DFT results

compound & symmetry & case & method & remark & result \\
\hline
scheelite gadolinium vanadate & - & Cl_O, 1 in 16 & GGA-PBEsol & - & net spin magnetization integrated over the cell 29 μ_B; maximum site-projected spin moment 6.879 μ_B \\
Si2CGe & Pmm2 & neutral Ge vacancy (site 2 of 3), 48-atom cell, from the pure elements & HSE & doubtful: it includes the strain energy of another functional's geometry & formation enthalpy -0.5 eV \\